Task: estimate the r2SCAN+rVV10 result for the band of the bend of OH bonded to Si (mixed with the Si-O stretch of OH bonded to Si; motion of the slab's own bonds; the 4th highest in wavenumber of 4 such; 3 modes per cell) on amorphous SiO$_2$ surface carrying 4.1 × 10¹⁴ OH/cm² (A$_{cell}$ = 1.5 nm²) (remark: such values missed their lab check in r2SCAN+rVV10; one small patch, and a learned potential made the glass; less sure, as it couples to atoms that were held).
Answer: harmonic wavenumber (intensity-weighted mean) 857 cm-1

Q: What does RPBE at r2SCAN's lattice give for the complex formed by substitutional N and substitutional Sn in Si (charge 0, C3v symmetry, local vibrational mode: the only one, 2-fold degenerate)?
A: The harmonic wavenumber (64-site cell, one k-point) is 508 cm-1.

Q: What does HSE06 at r2SCAN's lattice give for the complex formed by substitutional N on the O site and substitutional N on the O site in monoclinic HfO$_2$ in P2$_1$/c, No. 14 (charge +3, at a 3-fold site of O, C1 symmetry, local vibrational mode: the only one, mainly a stretch of N-N) (remark: its lab check passed, but had no case like this)?
A: The harmonic wavenumber is 1987 cm-1.

Task: estimate the DFT-PBEsol result for the band of the Si-N stretch of NH bonded to Hf and Si (mixed with the motion of the slab's own bonds; one mode per cell) at the reacting site after the step N-H* + Hf(MeCp)2Me(OMe) → N-Hf(MeCp)2(OMe)* + CH4 on β-Si$_3$N$_4$(0001) (NH$_2$: 6.0 nm⁻², NH: 6.0 nm⁻²) (A$_{cell}$ = 1.5 nm²) (remark: such values missed their lab check in r2SCAN+rVV10; the product may have lower forms).
Answer: harmonic wavenumber 855 cm-1